First-principles data

r2SCAN run on KAlSeTe in P2221 finished: density = 3.493 g/cm³, mean distance to the nearest neighbour = 2.677 Å, lattice constant a = 7.523 Å, lattice constant b = 7.529 Å, lattice constant c = 9.155 Å
r2SCAN run on BaCu2O2 in I41/amd, +2% uniaxial strain along [100] finished: density = 5.911 g/cm³, mean distance to the nearest neighbour = 1.986 Å, longest distance from Ba to its first shell of neighbours = 2.922 Å, mean transverse strain = -0.486 %
HSE06 run on CaCdAs in C2/m finished: density = 4.842 g/cm³, mean distance to the nearest neighbour = 2.823 Å, lattice constant a = 10.26 Å, lattice constant b = 4.312 Å, lattice constant c = 7.196 Å, β of the conventional cell = 101.4 °
PBEsol run on wurtzite ZnTe in P63mc finished: density = 5.732 g/cm³, mean distance to the nearest neighbour = 2.627 Å, lattice constant a = 4.280 Å, lattice constant c = 7.047 Å, mean distance from the Zn site to its 4 nearest neighbours = 2.628 Å; vs measured: a = 4.31, c = 7.09 Å (hexagonal high-temperature form, high-temperature form, above 430 C); ZnTe (F-43m): density 5.636 g/cm³ (300 K)
r2SCAN run on Ta2CrFe in #123 finished: density = 13.48 g/cm³, mean distance to the nearest neighbour = 2.658 Å
HSE06+D3 run on Hf4TiSSe9 in Cm finished: density = 6.769 g/cm³, mean distance to the nearest neighbour = 2.595 Å, lattice constant a = 31.86 Å, lattice constant b = 3.692 Å, lattice constant c = 6.276 Å, β of the conventional cell = 90.03 °
r2SCAN run on RuAl2Mo2C5 in #160 finished: density = 6.763 g/cm³, mean distance to the nearest neighbour = 2.123 Å, lattice constant a = 3.029 Å, lattice constant c = 37.72 Å, mean distance from the Ru site to its 6 nearest neighbours = 2.148 Å
r2SCAN run on LaHf in #221 finished: density = 9.424 g/cm³, mean distance to the nearest neighbour = 3.312 Å, lattice constant a = 3.824 Å, mean distance from the Hf site to its 8 nearest neighbours = 3.312 Å
r2SCAN run on HgBe4S3Se2 in #44 finished: density = 4.642 g/cm³, mean distance to the nearest neighbour = 2.206 Å, lattice constant a = 3.627 Å, lattice constant b = 3.627 Å, lattice constant c = 26.68 Å, mean distance from the Be site to its 4 nearest neighbours = 2.189 Å
r2SCAN+D3(BJ) run on PtTa2S2Se4 in #156 finished: density = 7.986 g/cm³, mean distance to the nearest neighbour = 2.530 Å, lattice constant a = 3.452 Å, lattice constant c = 18.87 Å, mean distance from the Pt site to its 6 nearest neighbours = 2.427 Å
HSE06 run on AgZn2GaS2Se2 in #8 finished: density = 4.885 g/cm³, mean distance to the nearest neighbour = 2.369 Å, lattice constant a = 14.59 Å, lattice constant b = 3.946 Å, lattice constant c = 7.011 Å, β of the conventional cell = 116.7 °
r2SCAN run on HfAuGeSi in P4/nmm finished: density = 11.43 g/cm³, mean distance to the nearest neighbour = 2.722 Å, lattice constant a = 3.864 Å, lattice constant c = 9.265 Å, mean distance from the Au site to its 12 nearest neighbours = 2.857 Å
r2SCAN run on IrGa2 in C2/m finished: density = 11.88 g/cm³, mean distance to the nearest neighbour = 2.537 Å, lattice constant a = 9.122 Å, lattice constant b = 3.044 Å, lattice constant c = 7.324 Å, β of the conventional cell = 114.3 °
PBEsol run on HfReIr2Co2Al2 in P-4m2 finished: density = 13.89 g/cm³, mean distance to the nearest neighbour = 2.609 Å, lattice constant a = 3.957 Å, lattice constant c = 7.031 Å, mean distance from the Re site to its 8 nearest neighbours = 2.583 Å
r2SCAN run on CrCo2Se4 in #12 finished: density = 6.539 g/cm³, mean distance to the nearest neighbour = 2.419 Å, lattice constant a = 12.61 Å, lattice constant b = 3.584 Å, lattice constant c = 6.225 Å, β of the conventional cell = 118.7 °
r2SCAN run on YNaSn2S4 in #10 finished: density = 4.198 g/cm³, mean distance to the nearest neighbour = 2.806 Å, lattice constant a = 6.942 Å, lattice constant b = 4.039 Å, lattice constant c = 7.098 Å, β of the conventional cell = 108.4 °